DFT results

When Nb substituting for Zr in Ti4Zr2C5 (C2/m) (1 in 6) is calculated with optB88-vdW, the density of electronic states g(E) within roughly 0.4 eV on either side of the Fermi level is 0.471 states/eV per atom.
We ran DFT-HSE06 on a neutral nitrogen-site vacancy (4-fold site) in Zr$_5$N$_5$O$_2$ (C2/m) (36-atom supercell) and found that its density of electronic states g(E) within roughly 0.4 eV on either side of the Fermi level is 0.116 states/eV per atom.
When indium replacing thallium in LiTl$_2$TiCl$_6$ (R$\bar{3}$) (1 in every 8 substituted) is calculated with DFT-r2SCAN (remark: doubtful: the run may have ended in a false, metastable or unconverged electronic or spin state), the density of electronic states g(E) within roughly 0.4 eV on either side of the Fermi level is 0.159 states/eV per atom, the spin polarization near E$_F$ is 99.82 % and the largest atomic spin magnetic moment is 0.880 Bohr magnetons.
We ran DFT-HSE06 on a neutral Lu vacancy in LuPtAl (Pnma) (24-atom cell) and found that its density of electronic states g(E) within roughly 0.4 eV on either side of the Fermi level is 0.351 states/eV per atom.
When Zn substituting for Mg in MgCuSnS4 (Imma) (1 in 4) is calculated with HSE12, the density of electronic states g(E) within roughly 0.4 eV on either side of the Fermi level is 0.502 states/eV per atom.
When Y$_2$Cu$_2$Ge (C2/m) is calculated with AM05, the density of electronic states g(E) within roughly 0.4 eV on either side of the Fermi level is 0.639 states/eV per atom.
When silver replacing niobium in NbAu$_2$ (P6/mmm) (1 in every 9 substituted) is calculated with OFR2, the density of electronic states g(E) within roughly 0.4 eV on either side of the Fermi level is 0.419 states/eV per atom.
We ran SCAN+rVV10 on TaTi$_3$Ru$_2$Rh$_2$Co$_4$Al$_4$ (Fmm2) and found that its density of electronic states g(E) within roughly 0.4 eV on either side of the Fermi level is 0.671 states/eV per atom.
When a neutral palladium-site vacancy (site 2 of 3) in MoPd$_5$ (Cmmm) (36-atom supercell) is calculated with DFT-r2SCAN, the density of electronic states g(E) within roughly 0.4 eV on either side of the Fermi level is 0.876 states/eV per atom.
We ran optPBE-vdW on rhenium replacing titanium in L12 TiRh$_3$ (1 in every 8 substituted) and found that its density of electronic states g(E) within roughly 0.4 eV on either side of the Fermi level is 0.777 states/eV per atom.
When a neutral sulfur-site vacancy in shandite-type Pd$_3$Tl$_2$S$_2$ (28-atom supercell) is calculated with DFT-r2SCAN, the density of electronic states g(E) within roughly 0.4 eV on either side of the Fermi level is 0.542 states/eV per atom.
When magnesium replacing tin in Ta$_3$Sn (Pm$\bar{3}$n) (1 in every 8 substituted) is calculated with r2SCAN+rVV10+SOC, the density of electronic states g(E) within roughly 0.4 eV on either side of the Fermi level is 1.010 states/eV per atom.
We ran DFT-PBEsol on indium replacing tin in Ni$_2$SnAs (Pmmn) (1 in every 8 substituted) and found that its density of electronic states g(E) within roughly 0.4 eV on either side of the Fermi level is 0.519 states/eV per atom.
We ran DFT-HSE06 on La$_2$Pt$_3$AgSn$_4$ (P$\bar{4}$m2) and found that its density of electronic states g(E) within roughly 0.4 eV on either side of the Fermi level is 0.353 states/eV per atom.
We ran MS0 on ScRh$_6$Ga$_5$ (Cmmm) and found that its density of electronic states g(E) within roughly 0.4 eV on either side of the Fermi level is 0.350 states/eV per atom.
When a neutral Ge-on-Ir antisite (4-fold site) in La2AgIr3Ge4 (C222) (30-atom cell) is calculated with DFT-PBEsol, the density of electronic states g(E) within roughly 0.4 eV on either side of the Fermi level is 0.530 states/eV per atom.
We ran DFT-HSE06 on a neutral selenium antisite on the tellurium site in Y$_8$SiTe$_3$Se$_3$ (R$\bar{3}$m) (30-atom supercell) and found that its density of electronic states g(E) within roughly 0.4 eV on either side of the Fermi level is 0.372 states/eV per atom.
When tellurium replacing selenium in La$_4$PtSeS$_2$ (P2/m) (1 in every 4 substituted) is calculated with DFT-HSE06, the density of electronic states g(E) within roughly 0.4 eV on either side of the Fermi level is 0.494 states/eV per atom.
When a neutral gold-site vacancy (4-fold site) in La$_2$Au$_3$Zn$_4$Ga (P$\bar{4}$m2) (30-atom supercell) is calculated with r2SCAN+SOC, the density of electronic states g(E) within roughly 0.4 eV on either side of the Fermi level is 0.557 states/eV per atom.
We ran r2SCAN+rVV10 on Sr5Pb3F (Fmmm) and found that its density of electronic states g(E) within roughly 0.4 eV on either side of the Fermi level is 0.563 states/eV per atom.
When a neutral antimony antisite on the palladium site (site 4 of 5) in Pd$_{12}$CuSb$_3$ (P4/mmm) (32-atom supercell) is calculated with DFT-PBEsol, the density of electronic states g(E) within roughly 0.4 eV on either side of the Fermi level is 0.488 states/eV per atom.
When bromine replacing chlorine (6-fold site) in Suzuki-type Li$_6$FeCl$_8$ (12.5% Br-doped) is calculated with TPSS (remark: doubtful: the average over energy may be far from the value at the Fermi level itself, and can even change the other way), the density of electronic states g(E) within roughly 0.4 eV on either side of the Fermi level is 0.280 states/eV per atom.
When a neutral europium-site vacancy in EuAu$_2$Ge$_2$ (I4/mmm) (25-atom supercell) is calculated with TM, the density of electronic states g(E) within roughly 0.4 eV on either side of the Fermi level is 1.367 states/eV per atom, the spin polarization near E$_F$ is 72.85 %, the net μ$_{spin}$ per cell is 27.19 Bohr magnetons and the largest atomic spin magnetic moment is 6.396 Bohr magnetons.
When molybdenum replacing chromium in CrPd$_2$Au (P4/mmm) (1 in every 8 substituted) is calculated with DFT-r2SCAN, the density of electronic states g(E) within roughly 0.4 eV on either side of the Fermi level is 0.742 states/eV per atom, the spin polarization near E$_F$ is 65.44 %, the net μ$_{spin}$ per cell is 26.87 Bohr magnetons and the largest atomic spin magnetic moment is 3.740 Bohr magnetons.